Co2Sc2O3Se2 (Immm) was studied in DFT (r2SCAN), where its mean atomic volume equals 16 Å^3/atom.
Within DFT (r2SCAN), monoclinic O<sub>8</sub>Sr<sub>2</sub>Ti<sub>3</sub> (C2/m, No. 12) is found to have a volumetric mass density of 4.29 g/cc, an energy relative to competing phases of 46 meV atom⁻¹ and a cohesive energy of 6.48 eV atom⁻¹.
Within DFT (r2SCAN), the orthorhombic Fe<sub>2</sub>GeRh<sub>5</sub>(010) surface (Pbam, No. 55) is found to have a surface formation energy of 2.2 J/m2.
Within DFT (r2SCAN), the tetragonal MgMnTe<sub>2</sub>(201) surface (P-4m2, No. 115) is found to have a surface formation energy of 0.5 J/m2.
The (10-12) surface of Mn5Co6Ga (P-3m1) was studied in DFT (r2SCAN), where its surface formation energy equals 2.2 J/m2.
Within r²SCAN+rVV10, BeCdSn2P4 (I-4) is found to have an incompressibility of 74 GPa.
monoclinic ordered MgSiAs<sub>0.5</sub>P<sub>1.5</sub> (C2, No. 5) was studied in derived from diffusion Monte Carlo on cohesion (with LDA's fixed nodes) and from the RPA on formation and cohesion (on r²SCAN's orbitals), where its amount by which the random phase approximation underestimates the cohesive energy equals 0.15 eV atom⁻¹.
tetragonal P<sub>4</sub>Pd<sub>2</sub>Ra (I4/mmm, No. 139) was studied in DFT (r2SCAN), where its net spin moment equals 0.0 μ_B/atom.
Within DFT (r2SCAN), the beta-silicon nitride(10-10) surface (remark: may be polar) is found to have a surface formation energy of 2.8 J/m2. Measurements on Si3N4 (phase not stated) find a mean surface energy of 1.8 J/m² (clean powder).
Within DD-r²SCANH with spin-orbit coupling, monoclinic Ga<sub>2</sub>O<sub>7</sub>Si<sub>2</sub> (C2/c, No. 15) is found to have a calculated band-gap energy of 8.0 eV.
trigonal Ca<sub>2</sub>F<sub>6</sub>Mn (P-3m1, No. 164) was studied in hybrid DFT (HSE06), where its mean atomic volume equals 13 Å^3/atom.
triclinic CrFe<sub>3</sub>Mn<sub>2</sub>O<sub>24</sub>P<sub>6</sub> (P1, No. 1) was studied in hybrid DFT (HSE06), where its calculated band-gap energy equals 2.0 eV.
the tetragonal BeLiP(001) surface (P4/nmm, No. 129) was studied in DFT (r2SCAN), where its surface formation energy equals 0.4 J/m2.
The (111) surface of Th3Bi2N2 (C2/m) was studied in DFT (r2SCAN), where its surface formation energy equals 0.8 J/m2.
ZrMnSi2 (Pbam) was studied in DFT (r2SCAN), where its net spin moment equals 0.0 μ_B/atom.
The (101) surface of Al2CS (I-42d) was studied in r²SCAN+rVV10 (remark: may be polar), where its surface formation energy equals 2.0 J/m2.
Within hybrid DFT (HSE06), Ba2CaO3 (Fddd) is found to have a calculated direct gap E<sub>g</sub>^dir of 3.51 eV.
rhombohedral magnesium hafnate (MgHfO<sub>3</sub>) (R-3, No. 148) was studied in G0W0 from r²SCAN, where its calculated difference between the direct and fundamental G0W0 band gaps without excitonic effects equals 0.00 eV.
Within spin-polarised G0W0 from r²SCAN (with r²SCAN+U's spin-orbit coupling added), Mg4VO5 (I4/m) (start: r²SCAN) is found to have a r2SCAN+G0W0 band gap with SOC of 3.56 eV, a CBM spin splitting (G0W0+SOC, r²SCAN starting point) of 0.00 eV and a position of the lowest empty d state relative to the CBM from r²SCAN-based G₀W₀ with spin-orbit coupling of 1.60 eV.
Within r²SCAN+rVV10, triclinic C<sub>6</sub>H<sub>3</sub>N<sub>2</sub>SBr (P-1, No. 2) is found to have a ΔH<sub>f</sub> of 0.1 eV atom⁻¹.
Th2IrAu (R-3m) was studied in DFT (r2SCAN), where its incompressibility equals 97 GPa.
CoMn2O4 (I41/amd) was studied in r²SCAN+U, where its calculated band-gap energy equals 1.4 eV.
hexagonal Al<sub>3</sub>C<sub>5</sub>Zr<sub>3</sub> (P6<sub>3</sub>/mmc, No. 194) was studied in DFT (r2SCAN), where its volumetric mass density equals 5.13 g/cc, its energy relative to competing phases equals -3 meV atom⁻¹, its cohesive energy equals 6.68 eV atom⁻¹ and its DOS at E<sub>F</sub> equals 0.08 per eV per atom. In experiments on it, the density is 5.02 g/cm³ (ceramic).
Within r²SCAN+rVV10, tetragonal Ga<sub>2</sub>GeTe (I-42d, No. 122) is found to have a volumetric mass density of 5.39 g/cc, an energy relative to competing phases of -15 meV atom⁻¹ and a cohesive energy of 3.38 eV atom⁻¹.
Within DFT (r2SCAN), rhombohedral GeNTi<sub>6</sub> (R-3m, No. 166) is found to have a ΔH<sub>f</sub> of -0.7 eV atom⁻¹.
alpha-BaHfO<sub>8</sub>P<sub>2</sub> was studied in r²SCAN+rVV10, where its volumetric mass density equals 4.80 g/cc, its energy relative to competing phases equals -13 meV atom⁻¹ and its cohesive energy equals 6.37 eV atom⁻¹.
Within DFT (r2SCAN), rhombohedral Fe<sub>8</sub>Ga (R-3, No. 148) is found to have a mean atomic volume of 12 Å^3/atom.
Within hybrid DFT (HSE06), alpha-sodium aluminum hexahydride is found to have a calculated direct gap E<sub>g</sub>^dir of 4.00 eV.
Within DFT (r2SCAN), cubic GeMgRh<sub>2</sub> (Fm-3m, No. 225) is found to have an elastic shear modulus of 79 GPa and an elastic modulus (E) of 208 GPa.
cubic Co<sub>3</sub>Ni (Pm-3m, No. 221) was studied in DFT (r2SCAN), where its incompressibility equals 214 GPa.
cubic NiPbTh (F-43m, No. 216) was studied in derived from the RPA on the volume (on r²SCAN's orbitals), where its volumetric thorium density ρ_Th (RPA) equals 5.34 g/cc.
the tetragonal Ga<sub>2</sub>Mn(111) surface (P4/mmm, No. 123) was studied in DFT (r2SCAN), where its surface formation energy equals 1.3 J/m2.